First-principles data

Al_{Ti} in rutile titanium dioxide (space group P42/mnm) (μ_tot(q = 0) = 1 μB, μ_tot(q = -1) = 0 μB) was studied in DD-r²SCAN (remark: depends on the cell's size; from an extrapolated curve; such values missed their lab check), where its relaxation energy (charge 0, from the geometry of charge -1) equals 1.19 eV and its Huang Rhys factor (charge 0, from the geometry of charge -1) equals 40.
Co_{Al} in corundum (alumina) (μ_tot(q = +1) = 1 μB, μ_tot(q = 0) = 0 μB) was studied in DFT (r2SCAN) (remark: such values missed their lab check), where its relaxation energy (charge +1, from the geometry of charge 0) equals 0.82 eV, its Huang Rhys factor (charge +1, from the geometry of charge 0) equals 9.0, its effective phonon energy (charge +1, along the +1/0 configuration coordinate) equals 79 meV, its relaxation energy (charge 0, from the geometry of charge +1) equals 0.87 eV, its Huang Rhys factor (charge 0, from the geometry of charge +1) equals 9.4 and its effective phonon energy (charge 0, along the +1/0 configuration coordinate) equals 82 meV.
Ta on Ga's site in zinc-blende GaAs (space group F-43m) (net spin 0 μB at charge +2 and 1 μB at charge +1) was studied in hybrid DFT (HSE06) (remark: such values missed their lab check), where its relaxation energy (charge +2, from the geometry of charge +1) equals 0.12 eV, its Huang Rhys factor (charge +2, from the geometry of charge +1) equals 5.2, its effective phonon energy (charge +2, along the +2/+1 configuration coordinate) equals 21 meV, its relaxation energy (charge +1, from the geometry of charge +2) equals 0.12 eV, its Huang Rhys factor (charge +1, from the geometry of charge +2) equals 5.2 and its effective phonon energy (charge +1, along the +2/+1 configuration coordinate) equals 22 meV.
Within HISS, Co_{Si} in sinoite (disilicon dinitride oxide) (μ_tot(q = 0) = 5 μB, μ_tot(q = -1) = 4 μB) (remark: such values missed their lab check) is found to have a relaxation energy (charge 0, from the geometry of charge -1) of 0.84 eV, a Huang Rhys factor (charge 0, from the geometry of charge -1) of 12, an effective phonon energy (charge 0, along the 0/-1 configuration coordinate) of 57 meV, a relaxation energy (charge -1, from the geometry of charge 0) of 0.97 eV, a Huang Rhys factor (charge -1, from the geometry of charge 0) of 13 and an effective phonon energy (charge -1, along the 0/-1 configuration coordinate) of 63 meV.
C_{O} in hexagonal lanthanum oxide (spin magnetic moments of 1 and 2 μB in charge states +1 and 0, respectively, metastable in charge state 0) was studied in DFT (r2SCAN) (remark: one charge is never the lowest (negative U); from an extrapolated curve; such values missed their lab check), where its relaxation energy (charge 0, from the geometry of charge +1) equals 0.95 eV and its Huang Rhys factor (charge 0, from the geometry of charge +1) equals 39.
V_{N}–Ti_{Si} in β-silicon nitride (N site in a shell of 3 Si, mean radius 1.74 Å, charge states -1 and -2 with net moments of 0 μB and 1 μB respectively, the -1 state being metastable) was studied in HISS (remark: such values missed their lab check), where its relaxation energy (charge -1, from the geometry of charge -2) equals 0.64 eV, its Huang Rhys factor (charge -1, from the geometry of charge -2) equals 8.0, its effective phonon energy (charge -1, along the -1/-2 configuration coordinate) equals 67 meV, its relaxation energy (charge -2, from the geometry of charge -1) equals 0.63 eV, its Huang Rhys factor (charge -2, from the geometry of charge -1) equals 8.1 and its effective phonon energy (charge -2, along the -1/-2 configuration coordinate) equals 64 meV.
O_{C}–N_{C} in 4H-silicon carbide (hh configuration (hexagonal C site + hexagonal C site), total magnetic moment 1 μB for q = +2 and 0 μB for q = +1, metastable configuration for q = +1) was studied in DD-r²SCAN (remark: the pair isn't bound at some charges; such values missed their lab check), where its relaxation energy (charge +2, from the geometry of charge +1) equals 1.17 eV, its Huang Rhys factor (charge +2, from the geometry of charge +1) equals 28, its effective phonon energy (charge +2, along the +2/+1 configuration coordinate) equals 39 meV, its relaxation energy (charge +1, from the geometry of charge +2) equals 0.65 eV, its Huang Rhys factor (charge +1, from the geometry of charge +2) equals 16 and its effective phonon energy (charge +1, along the +2/+1 configuration coordinate) equals 36 meV.
Si_{Hf} in ferroelectric orthorhombic hafnium oxide (μ_tot(q = +1) = 1 μB, μ_tot(q = 0) = 0 μB) was studied in HISS (remark: such values missed their lab check), where its relaxation energy (charge +1, from the geometry of charge 0) equals 1.82 eV, its Huang Rhys factor (charge +1, from the geometry of charge 0) equals 52, its effective phonon energy (charge +1, along the +1/0 configuration coordinate) equals 32 meV, its relaxation energy (charge 0, from the geometry of charge +1) equals 1.86 eV, its Huang Rhys factor (charge 0, from the geometry of charge +1) equals 59 and its effective phonon energy (charge 0, along the +1/0 configuration coordinate) equals 28 meV.
N_{Si}–C_{Si} in Si (silicon) (μ_tot(q = 0) = 1 μB, μ_tot(q = -1) = 0 μB) was studied in DD-r²SCAN (remark: such values missed their lab check), where its relaxation energy (charge 0, from the geometry of charge -1) equals 0.11 eV, its Huang Rhys factor (charge 0, from the geometry of charge -1) equals 3.1, its effective phonon energy (charge 0, along the 0/-1 configuration coordinate) equals 36 meV, its relaxation energy (charge -1, from the geometry of charge 0) equals 0.11 eV, its Huang Rhys factor (charge -1, from the geometry of charge 0) equals 3.1 and its effective phonon energy (charge -1, along the 0/-1 configuration coordinate) equals 37 meV.
Within hybrid DFT (HSE06), V_{In}–Si_{Ga} in InGaZnO4 (IGZO) (space group P2/m) (ordered-cation cell, In site, coordination number 6 (O), d_avg = 2.19 Å, M = 1 μB (q = -1), M = 0 μB (q = -2)) (remark: from an extrapolated curve; such values missed their lab check) is found to have a relaxation energy (charge -1, from the geometry of charge -2) of 1.04 eV and a Huang Rhys factor (charge -1, from the geometry of charge -2) of 33.
Within DD-r²SCAN, Ir on Zr's site in monoclinic ZrO2 (space group P21/c) (net spin 1 μB at charge 0 and 0 μB at charge -1) (remark: such values missed their lab check) is found to have a relaxation energy (charge 0, from the geometry of charge -1) of 0.84 eV, a Huang Rhys factor (charge 0, from the geometry of charge -1) of 15, an effective phonon energy (charge 0, along the 0/-1 configuration coordinate) of 47 meV, a relaxation energy (charge -1, from the geometry of charge 0) of 0.84 eV, a Huang Rhys factor (charge -1, from the geometry of charge 0) of 16 and an effective phonon energy (charge -1, along the 0/-1 configuration coordinate) of 45 meV.
F_{O} in hafnon (hafnium silicate) (μ_tot(q = +1) = 0 μB, μ_tot(q = 0) = 1 μB) was studied in DFT (r2SCAN) (remark: one charge is never the lowest (negative U); such values missed their lab check), where its relaxation energy (charge +1, from the geometry of charge 0) equals 3.16 eV.
Nb on B's site in zinc-blende BP (space group F-43m) was studied in DD-RSH-CAM (remark: a charge may not be stable; unreliable, as a larger cell changes the relaxation energy greatly), where its relaxation energy (electron capture at charge +1) equals 0.40 eV and its mean phonon energy (electron capture at charge +1) equals 26 meV.
H_{i}–Sn_{C} in C (carbon) (space group Fd-3m) (μ_tot(q = +1) = 0 μB, μ_tot(q = 0) = 1 μB) was studied in hybrid DFT (HSE06) (remark: the pair isn't bound at some charges; such values missed their lab check), where its relaxation energy (charge +1, from the geometry of charge 0) equals 1.71 eV and its relaxation energy (charge 0, from the geometry of charge +1) equals 0.66 eV.
Within HISS, Cd_{Ga} in β-gallium oxide (space group C2/m) (at the Ga site with 6 O neighbors (average distance 2.00 Å), spin moment 2 μB in the +1 charge state and 1 μB in the 0 charge state) (remark: such values missed their lab check) is found to have a relaxation energy (charge +1, from the geometry of charge 0) of 1.02 eV, a Huang Rhys factor (charge +1, from the geometry of charge 0) of 29, an effective phonon energy (charge +1, along the +1/0 configuration coordinate) of 29 meV, a relaxation energy (charge 0, from the geometry of charge +1) of 1.41 eV, a Huang Rhys factor (charge 0, from the geometry of charge +1) of 35 and an effective phonon energy (charge 0, along the +1/0 configuration coordinate) of 35 meV.
Within HISS, N_{i}–As_{N} in GaN (gallium nitride) (μ_tot(q = 0) = 1 μB, μ_tot(q = -1) = 0 μB) (remark: the pair isn't bound at some charges; such values missed their lab check) is found to have a relaxation energy (charge 0, from the geometry of charge -1) of 0.65 eV, a Huang Rhys factor (charge 0, from the geometry of charge -1) of 21, an effective phonon energy (charge 0, along the 0/-1 configuration coordinate) of 27 meV, a relaxation energy (charge -1, from the geometry of charge 0) of 0.56 eV, a Huang Rhys factor (charge -1, from the geometry of charge 0) of 18 and an effective phonon energy (charge -1, along the 0/-1 configuration coordinate) of 26 meV.
N_{O} in ordered Hf0.5Zr0.5O2 (space group Pc) (O site, 2 Hf + 1 Zr neighbours at a mean 2.11 Å, net moment 0 μB at charge +1 and 1 μB at charge 0) was studied in DFT (r2SCAN) (remark: a lower electronic state was found; one charge is never the lowest (negative U); from an extrapolated curve; such values missed their lab check), where its relaxation energy (charge 0, from the geometry of charge +1) equals 4.04 eV.
Within DFT (r2SCAN), As on Ge's site next to P on Ge's site in diamond-cubic Ge (space group Fd-3m) (net spin 0 μB at charge +2 and 1 μB at charge +1) (remark: the pair isn't bound at some charges; from an extrapolated curve; such values missed their lab check) is found to have a relaxation energy (charge +1, from the geometry of charge +2) of 0.19 eV and a Huang Rhys factor (charge +1, from the geometry of charge +2) of 14.
Within hybrid DFT (HSE06), Li_{i}–C_{O} in low quartz (silica) (spin magnetic moments of 1 and 2 μB in charge states +2 and +1, respectively, metastable in charge state +2) (remark: one charge is never the lowest (negative U); it has rearranged away from the named sites; the pair isn't bound at some charges; such values missed their lab check) is found to have a relaxation energy (charge +2, from the geometry of charge +1) of 1.55 eV and a relaxation energy (charge +1, from the geometry of charge +2) of 1.09 eV.
As_{O} in ZnO (zinc oxide) (μ_tot(q = 0) = 1 μB, μ_tot(q = -1) = 0 μB) was studied in hybrid DFT (HSE06) (remark: such values missed their lab check), where its relaxation energy (charge 0, from the geometry of charge -1) equals 0.62 eV, its Huang Rhys factor (charge 0, from the geometry of charge -1) equals 21, its effective phonon energy (charge 0, along the 0/-1 configuration coordinate) equals 23 meV, its relaxation energy (charge -1, from the geometry of charge 0) equals 0.63 eV, its Huang Rhys factor (charge -1, from the geometry of charge 0) equals 21 and its effective phonon energy (charge -1, along the 0/-1 configuration coordinate) equals 23 meV.
Within DFT (r2SCAN), V_{Ga} in GaP (gallium phosphide) (μ_tot(q = -2) = 1 μB, μ_tot(q = -3) = 0 μB) (remark: such values missed their lab check) is found to have a relaxation energy (charge -2, from the geometry of charge -3) of 0.14 eV, a Huang Rhys factor (charge -2, from the geometry of charge -3) of 8.2, an effective phonon energy (charge -2, along the -2/-3 configuration coordinate) of 15 meV, a relaxation energy (charge -3, from the geometry of charge -2) of 0.21 eV, a Huang Rhys factor (charge -3, from the geometry of charge -2) of 11 and an effective phonon energy (charge -3, along the -2/-3 configuration coordinate) of 18 meV.
Within DD-r²SCAN, Cu_{Ti} in antiferrodistortive strontium titanate (μ_tot(q = +2) = 1 μB, μ_tot(q = +1) = 0 μB) (remark: a lower electronic state was found; depends on the cell's size; may include a distortion of the host itself; from an extrapolated curve; such values missed their lab check) is found to have a relaxation energy (charge +2, from the geometry of charge +1) of 1.10 eV and a Huang Rhys factor (charge +2, from the geometry of charge +1) of 30.
Within hybrid DFT (HSE06), Sb_{Y} in cubic yttrium oxide (Y site in a shell of 6 O, mean radius 2.28 Å, charge states 0 and -1 with net moments of 0 μB and 1 μB respectively, the 0 state being metastable) (remark: one charge is never the lowest (negative U); such values missed their lab check) is found to have a relaxation energy (charge 0, from the geometry of charge -1) of 1.87 eV.
Within DFT (r2SCAN), Na_{In} in bixbyite indium oxide (space group Ia-3) (at the In site with 6 O neighbors (average distance 2.18 Å), spin moment 1 μB in the -1 charge state and 0 μB in the -2 charge state) (remark: one charge is never the lowest (negative U); from an extrapolated curve; such values missed their lab check) is found to have a relaxation energy (charge -1, from the geometry of charge -2) of 0.29 eV and a Huang Rhys factor (charge -1, from the geometry of charge -2) of 6.0.